gallium grain-boundary diffusion along the CSL Σ5 (210)[001] symmetric tilt boundary in face-centred cubic copper by r²SCAN (remark: this method missed its lab check; may depend on the cell's width) => migration barrier of the Ga interstitial or interstitialcy (along [1-20]) 0.97 eV
amorphous SiO2 with a surface OH density of 4.1 nm⁻², band of the Si-O stretch of OH bonded to Si (2 modes per cell) at the reacting site before the step O-H* + (O)2Hf(NEtMe)2* → (O)3Hf(NEtMe)* + HNEtMe (earlier: Hf(NEtMe)4 binds at O-H and loses NEtMe as HNEtMe, then the grafted group loses NEtMe as HNEtMe to another O-H), lateral cell size 1.5 nm² by r²SCAN+rVV10 (remark: such values missed their lab check in r2SCAN+rVV10; one small patch, and a learned potential made the glass) => harmonic wavenumber of the band's lowest mode 985 cm-1, harmonic wavenumber of the band's highest mode 999 cm-1, harmonic wavenumber (as seen by a field normal to the surface) 999 cm-1, harmonic wavenumber (as seen by a field parallel to the surface) 989 cm-1
zinc-blende GaP (F-43m), Cd on Ga's site next to interstitial H, charge -1, spin 1/2, about C3v symmetry, nucleus: H with 1 P at 1.51 Å, part of the defect and with the most spin by r²SCAN on HSE06 geometries (remark: this charge is never the stable one) => isotropic ¹H hyperfine coupling a 321 MHz, axial ¹H hyperfine coupling b (A∥ = a + 2b) 1.10 MHz, net spin on the atom (in its Voronoi cell) 0.172 electrons
Ru (P63/mmc), randomly distributed Zr_Ru substitutional defects, c = 6.2/100 per lattice site, no phonons, direction-averaged by r²SCAN + Kubo-Greenwood on PBEsol geometries => residual resistivity 27.6 μΩ cm, residual resistivity per defect concentration 4.4 μΩ cm per % of sites
amorphous In-Ga-Zn oxide (In:Ga:Zn = 1:2:1), O atom (bonded to 2 Ga and 1 Zn; 2.63 Å from the defect) at an O vacancy holding two H (charge 0; as two H on metals; the missing O was bonded to 2 Ga and 1 Zn; nearest metals Ga at 1.7 Å, Zn at 2.6 Å, Ga at 2.6 Å, Ga at 3.1 Å and Ga at 3.1 Å) by LAK on r²SCAN geometries (remark: such values missed their lab check; a learned potential made the glass; includes a lasting rearrangement of the glass) => quadrupole coupling C_Q of ¹⁷O 5.26 MHz
BaTiO3 (P4mm), (001) surface, tetragonal perovskite structure, 16.5 Å slab, with a stepped cut in a cell of 7.94 × 7.94 Å, on one of the slab's two faces, for the O atom 1.52 Å below the outermost atom by r²SCAN (remark: in r2SCAN the structure is unstable, or nearly so, even before it's strained; may depend on the slab's thickness) => Bader charge -1.32 e, shortest O-Ti distance 1.926 Å
gaseous BH(tBu)2, name: bis(tert-butyl)borane by binary-encounter-Bethe (BEB) theory on Hartree-Fock orbitals with an ωB97M-V threshold (remark: this method missed its lab check) => peak total electron-impact ionization cross section 23.4 Å²
WO3 (P21/c), Pt on W's site by DD-RSH-CAM (remark: this charge state isn't settled) => distance from the Pt atom to its nearest neighbour, O (charge -1) 1.90 Å, displacement of the Pt atom from the lattice site (charge -1) 0.27 Å, distance from the Pt atom to its nearest neighbour, O (charge -2) 1.92 Å, displacement of the Pt atom from the lattice site (charge -2) 0.19 Å, distance from the Pt atom to its nearest neighbour, O (charge -3) 1.92 Å, displacement of the Pt atom from the lattice site (charge -3) 0.18 Å